First-principles data

r²SCAN+rVV10 predicts that K₃Li₂Th₃P₄ (P3̄m1, #164) has a calculated band gap of 0.00 eV.

GGA-PBEsol gives PdPtCu₂ (P6̄m2, #187) a phonon-limited resistivity at 300 K along the best direction of 3.02 μΩ cm, a ratio of the highest to the lowest resistivity by direction of 1.76, a phonon-limited resistivity at 77 K by Ziman's formula of 0.56 μΩ cm, a rise of the phonon-limited resistivity with temperature at 300 K of 0.36 % per K, a Drude lifetime of the electrons at 300 K of 32.6 fs and a plasma energy in PBEsol of 6.52 eV.